DFT (LDA) predicts that Al2Cu2Te3Se (C2) has a direction-averaged hole mass mh (harmonic mean) of 0.249 m_e.
LAK gives Al3GaAsP2Sb (Amm2) (remark: doubtful: the cell isn't fully relaxed) a direction-averaged hole mass mh (harmonic mean) of 0.280 m_e and a mixing energy relative to GaAl3As3Sb and GaAl3P3Sb in the Amm2 structure of -2.112 meV per atom.
DFT-r2SCAN predicts that La3Sr3P3TeSe2 (Cm) has a direction-averaged hole mass mh (harmonic mean) of 0.730 m_e, a highest phonon frequency at q = 0 for the cell used in the calculation of 256.9 cm^-1 and a mixing energy relative to SrLaPSe and SrLaPTe in the R3m structure of 8.767 meV per atom.
PBEsol+D3(BJ) predicts that SbNSe (P21/c) has a direction-averaged hole mass mh (harmonic mean) of 0.295 m_e.
mBEEF predicts that PbSi4C5 (I-4m2) (remark: doubtful) has a direction-averaged hole mass mh (harmonic mean) of 0.570 m_e.
mBEEF gives HgSrBaP2 (Cmc2_1) a direction-averaged hole mass mh (harmonic mean) of 0.334 m_e.
rVV10 gives Ge4SeS3 (Pm) a direction-averaged hole mass mh (harmonic mean) of 0.629 m_e, a Hill shear modulus of 18.17 GPa, a Hill Young's modulus EH of 45.47 GPa, a highest phonon frequency at q = 0 for the cell used in the calculation of 296.4 cm^-1, a mixing energy relative to GeSe and GeS in the Pnma structure of 5.282 meV per atom and a νH of 0.252.
optB88-vdW gives Al2Ga2InN5 (R3m) a direction-averaged hole mass mh (harmonic mean) of 0.632 m_e.
HISS predicts that RhBaSbO6 (P312) has a direction-averaged hole mass mh (harmonic mean) of 2.278 m_e and a highest spin magnetic moment among all atomic sites of 1.135 μB.
DFT-r2SCAN gives CdZnRb2OSe2 (Cm) a direction-averaged hole mass mh (harmonic mean) of 0.669 m_e, a highest phonon frequency at q = 0 for the cell used in the calculation of 620.4 cm^-1 and a mixing energy relative to Rb2Cd2OSe2 and Rb2Zn2OSe2 in the C2/m structure of 8.337 meV per atom.
r2SCAN+D3(BJ) gives InGa3TeSe3 (Cm) a direction-averaged hole mass mh (harmonic mean) of 0.294 m_e.
DFT-r2SCAN gives Zn3PCl3 (Pm) a direction-averaged hole mass mh (harmonic mean) of 0.421 m_e.